Within r2SCAN+rVV10, the reaction GaCl3(g) → GaCl2* + Cl* (dissociative adsorption) at two neighbouring rebonded atoms at a step's foot (bare Si and bare Si) on otherwise H-terminated Si(001)-(2×1) with rebonded SB steps (in-plane supercell area 4.73 nm²) (remark: this method missed its lab check on barriers; no saddle was found) is found to have an activation barrier relative to the start of the reaction pathway of 0.00 eV. Within PBEsol + Boltzmann transport with electron-phonon scattering, rock-salt ScS in Fm-3m (remark: the same calculation in r2SCAN missed its lab check on Hall coefficients for a constant mean free path) is found to have a 295 K ordinary Hall coeff. (low field, − for electrons, + for holes) of -1.54 ×10⁻¹⁰ m³/C and a phonon-limited Hall mobility μH at 295 K of 6.1 cm²/(V s). Within transition-state theory with Eckart tunneling on ωB97M-V//ωB97X-D3(BJ), the gas-phase reaction Hf(CH3O)3Cp + SiH3NHSiH3 → Hf(N(SiH3)2)(CH3O)2Cp + CH3OH (second reactant: a molecular model of an imide bridge; surface modeled: silicon nitride) (remark: not checked against measurements) is found to have a log10 k_HPL at 100 °C (k in cm³/molecule/s) of -20.9, a log10 k_HPL at 200 °C (k in cm³/molecule/s) of -20.0, a log10 k_HPL at 300 °C (k in cm³/molecule/s) of -19.4 and a log10 k_HPL at 400 °C (k in cm³/molecule/s) of -18.9. the reaction AlH3F* → AlH3* + F* on W(110) was studied in r2SCAN+rVV10//rev-vdW-DF2 (remark: the same calculation in rev-vdW-DF2 missed its lab check), where its intrinsic activation energy of the surface step, from the adsorbed reactant equals 1.16 eV. polar Pca2₁ ZrO2 with cation-site fractions of 3.12% Lu and 3.12% Ta (fully relaxed (zero stress), one Zr30LuTaO64 SQS realization, single ferroelectric domain, Voigt axes 1 ∥ long lattice vector and 3 ∥ P counted from fluorite) was studied in r2SCAN (remark: not checked against measurements), where its second-order elastic constant C11 equals 347 GPa, its second-order elastic constant C22 equals 385 GPa, its second-order elastic constant C33 equals 377 GPa, its second-order elastic constant C23 equals 125 GPa, its second-order elastic constant C13 equals 100 GPa and its second-order elastic constant C12 equals 133 GPa. Within HSE06-D3(BJ)//r2SCAN+rVV10, the etch step (*CH2)2(*O)SiF + HCl(g) → (*CH2)2SiClF + *OH (HCl breaking the Si-O back bond; CH2 in place of two of the site's O neighbours) on α-cristobalite SiO2(101) with 4.9 single silanols per nm² (1.63 nm² cell) (remark: r2SCAN+rVV10 missed its lab check on barriers; a higher saddle may lie on the way; the saddle covers only a later part of the step; the saddle covers only part of the step) is found to have a forward barrier from the adsorbed state of 2.07 eV, an energy of the transition state with respect to the infinitely separated reactants of 1.56 eV and a backward barrier of 1.13 eV. Within optB88-vdW//rev-vdW-DF2, the reaction Rh(EtCp)(chd)* → Rh(EtCp)* + chd* on Rh(211) (chd: 1,3-cyclohexadiene) (remark: the same calculation in rev-vdW-DF2 missed its lab check; DFT didn't follow the whole path) is found to have an intrinsic activation energy of the surface step, from the adsorbed reactant of 0.06 eV and an apparent activation energy relative to the gas-phase reactant of -3.50 eV. the gas-phase reaction SiHCl3 + HF → SiHFCl2 + HCl was studied in r2SCAN-D4//PBE0-D3(BJ), where its enthalpy change of the reaction at 298 K equals -51.1 kJ mol⁻¹. the gas-phase reaction MoCl4(thf)2 + H2 → MoHCl3(thf)2 + HCl (thf: tetrahydrofuran) was studied in ωB97M-V//PBE0-D3(BJ) (remark: not checked against measurements), where its enthalpy change of the reaction at 298 K equals 107.3 kJ mol⁻¹, its ΔG_rxn at 298 K and 1 bar equals 93 kJ mol⁻¹, its ΔG_rxn at 500 K and 1 bar equals 84 kJ mol⁻¹ and its ΔG_rxn at 700 K and 1 bar equals 77 kJ mol⁻¹. A magnesium-on-aluminum substitution in theta-Al2O3 (lowest-energy structure taken separately for each charge) was studied in HSEsol (remark: the supercell may bias an open shell's anisotropy; not checked against measurements), where its change in formation energy per unit tensile biaxial strain in the (001) plane for charge state +1 with the Fermi level at the valence band maximum equals -132 meV/% and its slope of defect formation energy vs. tensile strain, uniaxial stress along [100], charge +1, Fermi level at the valence band edge equals -26 meV/%. Within rev-vdW-DF2//r2SCAN+rVV10, the reaction SnH3* + H* → SnH2* + H2(g) (elimination from an adsorbed fragment; the group's H leaves with the other site's H) at neighbouring atoms of two dimers in one row (Ge-SnH3 and Ge-H) on otherwise H-covered Si(001) with a (2×1) reconstruction (in-plane supercell area 2.36 nm²) (remark: not checked against measurements; a spin crossing wasn't calculated; its electronic state is in doubt; the path's product lies well above the lowest) is found to have a reverse reaction barrier relative to the adsorbed product state of -0.08 eV. Within r2SCAN, Ru impurity in Nb in Im-3m (remark: this method missed its lab check) is found to have a Q_int (equilibrium, from the most stable site) of 3.49 eV.